First-principles data

Formula & Space group & Case & Functional & Remark & Result \\
\hline
HfNbCN & P3m1 & neutral Nb vacancy (next to 3 C and 3 N), 32-atom cell & r2SCAN & - & density of states N(E) averaged over approximately E_F ± 0.4 eV 0.305 states/eV per atom \\
orthorhombic In2 Pd2 Rh1 Sn1 Y3 & Amm2 & (010)-oriented surface, thickness t = 13.2 Å & HSE12s & - & calculated band gap E_g 0.0 eV \\
ScInGaN3 & C2/m & Cd substituting for Ga (site 1 of 2), 1 in 4 & PET-MAD-S 1.6 (machine-learned potential) & - & substitutional energy 2.6 eV \\
orthorhombic C1 Ta2 Zr1 & Cmmm & (100)-oriented surface, thickness t = 4.8 Å & r2SCAN & - & WF 4.4 eV \\
monoclinic Ag3 Ca1 Ga3 & P2₁/m & (010)-oriented surface, thickness t = 10.9 Å & mBEEF & - & WF 4.0 eV \\
BaMgAg & I4/mmm & neutral Ba vacancy, 30-atom cell, from the pure elements & r2SCAN & - & E_f 1.6 eV \\
Pt5 Rh1 & - & (100) surface slab, t ≈ 10 Å, outermost Pt atoms replaced with Ir & r2SCAN & - & density of states N(E) averaged over approximately E_F ± 0.2 eV 1.569 states/eV per atom \\
triclinic Pt4 Sb1 Sr1 Zn1 & P1̄ & neutral Zn vacancy, 42-atom supercell & r2SCAN & - & average outward displacement of the defect's nearest neighbors 0.064 angstrom; maximum host-atom displacement 0.295 angstrom \\
SrAg2Al5 & Immm & - & r2SCAN & - & unit-cell parameter a 4.177 angstrom; cell parameter along the b axis 7.498 angstrom; c 10.12 angstrom \\
monoclinic Mo1 V9 & C2/m & - & PBEsol & - & density of states N(E) averaged over approximately E_F ± 0.2 eV 1.524 states/eV per atom \\
MnPdTe4 & P2/m & - & r2SCAN & - & density of states N(E) averaged over approximately E_F ± 0.4 eV 0.451 states/eV per atom; spin polarisation near the Fermi level 7.43 %; maximum site-projected spin moment 3.340 Bohr magnetons \\
orthorhombic Hf2 Mo1 Si2 Ta1 & Pmc2₁ & - & HSE06 & - & calculated band gap E_g 0.0 eV \\
tetragonal Cd4 Se5 Sn1 & I4/mmm & (100)-oriented surface, thickness t = 8.1 Å & PBEsol & - & surface energy 0.4 J/m² \\
rhombohedral Ba6 Ir1 Pt1 & R3̄ & (101̄0)-oriented surface, thickness t = 11.0 Å & r2SCAN & - & mean NN distance 3.002 angstrom; distance between the top and bottom atomic planes of the slab 9.457 angstrom; minimum interatomic distance 2.861 angstrom \\
rhombohedral Ca1 Ni4 O8 & R3̄m & Co incorporated on the Ni sublattice (site 1 of 2), substitution level 1/8 & LDA & doubtful: it includes the strain energy of another functional's geometry & substitutional energy -1.2 eV \\
trigonal Mo3 S2 Se6 Ti1 & P3m1 & - & GFN1-xTB (tight binding) & doubtful: it relaxed to a cell whose proportions differ from the given one's by over 8% & density of states N(E) averaged over approximately E_F ± 0.4 eV 0.289 states/eV per atom \\